Calculated properties

[HSE06 on r2SCAN geometries] amorphous InGaZnO4 generated with a cooling rate of 3 K/ps, H atom (neighbours In at 1.80 Å (which has 5 O), In at 2.16 Å (3 O); nearest O at 2.42 and 2.65 Å) at an O vacancy holding one H (charge -1; as H on metal; the missing O was bonded to 3 In; nearest metals In at 1.6 Å, In at 2.1 Å, In at 2.2 Å, Ga at 2.9 Å and Ga at 3.5 Å) (remark: such values missed their lab check, which had only other elements; a learned potential made the glass; metals trap two of the electrons, and in HSE06 such forms are almost never as stable as charge +1): quadrupole coupling C_Q of ²H = 0.052 MHz, field-gradient asymmetry η = 0.26